r2SCAN+D3(BJ) gives VSnPtS6 (vanadium tin platinum sulfide) (Cm, monoclinic) (remark: doubtful: it includes the strain energy of another functional's geometry) an energy of formation of -0.65 eV per atom. PET-OMat-S (machine-learned potential) predicts that Ta2VRh3Ni6 intermetallic (C2/m, monoclinic) has a bulk modulus of 220 GPa.